* SrIr4Ge6 (I-42m): DFT-r2SCAN mean Bader basin volume (Sr) 16.6 Å³, mean Bader basin volume (Ir) 20.6 Å³, mean Bader basin volume (Ge) 16.7 Å³
* SnGa3Pd (P21/m, monoclinic): DFT-r2SCAN mean Bader basin volume (Pd) 19.1 Å³, mean Bader basin volume (Ga) 16.7 Å³, mean Bader basin volume (Sn) 23.8 Å³
* Al3CuNi2Hf3 (P-62m, hexagonal): DFT-r2SCAN mean Bader basin volume (Hf) 14.4 Å³, mean Bader basin volume (Ni) 21.1 Å³, mean Bader basin volume (Cu) 23.6 Å³, mean Bader basin volume (Al) 10.7 Å³
* ZnHf2As (P21/m, monoclinic): DFT-r2SCAN mean Bader basin volume (Hf) 15.6 Å³, mean Bader basin volume (Zn) 18.1 Å³, mean Bader basin volume (As) 22.1 Å³
* W3Nb4Ta (Pmna, orthorhombic): DFT-r2SCAN mean Bader basin volume (Ta) 16.6 Å³, mean Bader basin volume (Nb) 15.5 Å³, mean Bader basin volume (W) 19.3 Å³
* SrNaBr2Cl (Cmcm, orthorhombic): r²SCAN+rVV10 mean Bader basin volume (Na) 9.2 Å³, mean Bader basin volume (Sr) 18.9 Å³, mean Bader basin volume (Br) 38.2 Å³, mean Bader basin volume (Cl) 33.6 Å³
* PtRh2Fe (Pmm2, orthorhombic): DFT-r2SCAN mean Bader basin volume (Fe) 10.1 Å³, mean Bader basin volume (Rh) 14.3 Å³, mean Bader basin volume (Pt) 16.9 Å³
* Pt6CoMn (P4/mmm, tetragonal): DFT-r2SCAN mean Bader basin volume (Mn) 9.5 Å³, mean Bader basin volume (Co) 9.8 Å³, mean Bader basin volume (Pt) 16.4 Å³
* C5H4AgF3N2O3S (C2/c, monoclinic): r²SCAN+rVV10 mean Bader basin volume (Ag) 18.8 Å³, mean Bader basin volume (C) 9.0 Å³, mean Bader basin volume (O) 17.2 Å³, mean Bader basin volume (N) 11.5 Å³, mean Bader basin volume (H) 5.6 Å³, mean Bader basin volume (S) 4.7 Å³
* Rb3K3Te2S4 (P-62m): r²SCAN+rVV10 mean Bader basin volume (Rb) 31.0 Å³, mean Bader basin volume (K) 22.5 Å³, mean Bader basin volume (Te) 53.3 Å³, mean Bader basin volume (S) 37.6 Å³
* GaMgSc2C (P4/mmm, tetragonal): DFT-r2SCAN mean Bader basin volume (Sc) 11.8 Å³, mean Bader basin volume (Mg) 6.1 Å³, mean Bader basin volume (Ga) 36.9 Å³, mean Bader basin volume (C) 20.1 Å³
* GaMnF5 (C2/c, monoclinic): r²SCAN+U mean Bader basin volume (Mn) 10.1 Å³, mean Bader basin volume (Ga) 6.4 Å³, mean Bader basin volume (F) 14.6 Å³
* InTi2B2 (Cmmm, orthorhombic): DFT-r2SCAN mean Bader basin volume (Ti) 9.9 Å³, mean Bader basin volume (In) 22.6 Å³, mean Bader basin volume (B) 10.3 Å³
* Ni4Hf3Sc (Pm, monoclinic): DFT-r2SCAN mean Bader basin volume (Sc) 10.9 Å³, mean Bader basin volume (Hf) 14.9 Å³, mean Bader basin volume (Ni) 18.3 Å³
* C13H12N2O4S2 (P-1): r²SCAN+rVV10 mean Bader basin volume (C) 9.4 Å³, mean Bader basin volume (H) 6.6 Å³, mean Bader basin volume (O) 14.9 Å³, mean Bader basin volume (N) 15.5 Å³, mean Bader basin volume (S) 24.9 Å³
* Ni2NaP3O10 (P21/m, monoclinic): r²SCAN+U mean Bader basin volume (Na) 8.4 Å³, mean Bader basin volume (Ni) 8.9 Å³, mean Bader basin volume (P) 2.8 Å³, mean Bader basin volume (O) 14.0 Å³